Simulation summary

Crystal, Space group, System, Functional, Remark, Result, lab value
Ba3Si6N2O12, "P-3, #147", "substitutional C on the N site, site fraction 1/4", DFT-PBEsol, doubtful: two programs disagree under PBEsol, substitutional energy 4.26 eV, -
CoPd3Ni4, "Pm, #6", "neutral vacant Pd site (next to 7 Ni and 5 Pd), 32-atom supercell", DFT-PBEsol, -, average outward displacement of the defect's nearest neighbors -0.054 Å; largest displacement magnitude among host-lattice atoms 0.099 Å, -
MgFeCr4O8, Imm2, "neutral O vacancy (site 2 of 4), 28-atom cell", DFT-HSE06, -, density of states N(E) averaged over approximately EF ± 0.4 eV 0.000 states/eV per atom; net spin magnetization integrated over the cell 8 Bohr magnetons; maximum site-projected spin moment 3.457 Bohr magnetons, -
Hf4MoC5, "R-3m, #166", "neutral vacant Hf site (site 2 of 2), 30-atom supercell", r²SCAN+SOC, -, density of states N(E) averaged over approximately EF ± 0.4 eV 0.379 states/eV per atom, -
Hf2Ge, "I4/mcm, #140", "substitutional vanadium on the Ge site, site fraction 1/8", DFT-PBEsol, -, substitutional energy 3.21 eV, -
CsFeGaF6, P312, -, DFT-r2SCAN, -, maximum site-projected spin moment 3.606 Bohr magnetons, -
YHOS, "P2_1/m, #11", "substitutional Zr on the Y site, site fraction 1/8", DFT-r2SCAN, -, a-axis length 5.439 Å; lattice parameter b 3.893 Å; lattice parameter c 6.299 Å; mean dopant-site bond length (CN = 3) 2.296 Å; ΔV_atom/V_atom -1.609 %, -
Mg2SiO4, "Fddd, #70", "(001) surface plane, 10.8 Å thick", HISS, -, calculated lowest direct band-gap energy E_dir 6.005 eV, "bulk Mg2SiO4 (forsterite, Pnma): band gap = 8.8 eV (298 K, approximate value)"
K5PdO2Br, P4/mmm, "neutral Br-on-Pd antisite, 36-atom cell, from the pure elements", r²SCAN+rVV10, -, E_f -0.41 eV, -
TaNb2WSe8, Imm2, "neutral W-on-Nb antisite, 24-atom cell", HSE12s, doubtful: the cell's symmetry or starting geometry may have kept it from a lower structure, density of states N(E) averaged over approximately EF ± 0.4 eV 0.391 states/eV per atom, -
Ru2Ir3Zn, "P4/mmm, #123", -, PET-OMAD-S (machine-learned potential), -, elastic stiffness coefficient c44 161.6 GPa; polycrystalline Poisson's ratio ν (Hill average) 0.247; polycrystalline P-wave velocity 5.447 km s⁻¹; aggregate shear-wave velocity VS 3.156 km s⁻¹; Debye temperature from elastic wave velocities 435.7 K, -
Ag2CuInSe4, "I-42m, #121", "(100) surface plane, 7.1 Å thick", DFT-PBEsol, -, E_vac − EF 5.42 eV, -
Mo3Pt2N, "P4_132, #213", "(001) surface plane, 6.8 Å thick", DFT-PBEsol, -, E_vac − EF 4.70 eV, -
K2NaIrH6, "Fm-3m, #225", "(110) surface plane, 8.5 Å thick", DFT (LDA), -, valence band maximum below the vacuum level 4.44 eV, -
ordered K0.5Na0.5Ta0.5Nb0.5S3, "P1, #1", -, DFT-HSE06, -, calculated bandgap energy 0.53 eV, -
Nb2Ru6B, "Fm-3m, #225", "(111) surface plane, 18.2 Å thick", DFT-HSE06, doubtful: it includes the strain energy of another functional's geometry, surface energy 3.00 J/m², -
Ru2Sn3Pb, "Fmm2, #42", -, DFT-HSE06, -, volume 19.8 Å3/atom, -
NiAu5Cu6, Cmmm, "(010) surface, 5.8 Å film", DFT-r2SCAN, -, surface energy 1.28 J/m², -
Ag2ZnSnS4, "Pmc2_1, #26", -, DFT-r2SCAN, -, volumetric mass density 4.744 g/cm³; mean nearest-neighbour (NN) spacing 2.393 Å; a-axis length 7.735 Å; lattice parameter b 7.175 Å; lattice parameter c 6.662 Å; mean bond length at the Ag site for 4-fold coordination 2.565 Å, "Ag2ZnSnS4 (pirquitasite, I-4): density = 4.822 g/cm³ (calculated from X-ray cell, X-ray diffraction)"
SiSSe, "Cmmm, #65", "substitutional As on the Se site, site fraction 1/16", r²SCAN+D3(BJ), -, net spin magnetization integrated over the cell 1 Bohr magnetons; maximum site-projected spin moment 0.403 Bohr magnetons, -
NaAgF2, "R-3m, #166", "substitutional Mg on the Na site, site fraction 1/7", DFT-PBEsol, -, substitutional energy -1.64 eV, -
RbAuSeS2, C2/c, -, DFT-HSE06, -, volume 31.8 Å3/atom, -
Ni8CuAu2, "C2/m, #12", -, DFT-PBEsol, -, volumetric mass density 11.96 g/cm³; mean nearest-neighbour (NN) spacing 2.469 Å; a-axis length 8.064 Å; lattice parameter b 3.589 Å; lattice parameter c 9.205 Å; conventional unit cell angle β 105.0 deg, -
Ca2Y2Au3, R-3m, "(10-11) surface, 8.5 Å film", DFT-PBEsol, -, density of states N(E) averaged over approximately EF ± 0.2 eV 0.737 states/eV per atom, -